First-principles data

| crystal | symmetry | system | theory | remark | harmonic aluminum–boron stretch constant for the 4 closest boron atoms [eV/Å²] | harmonic aluminum–phosphorus stretch constant for the 6 closest phosphorus atoms [eV/Å²] |
|---|---|---|---|---|---|---|
| zinc-blende BP | F-43m | interstitial Al, charge +2, 1 unpaired electron | PBEsol | from a small supercell, whose images affect the defect strongly; sensitive to a small gap between the defect's levels | 8.7 | 6.5 |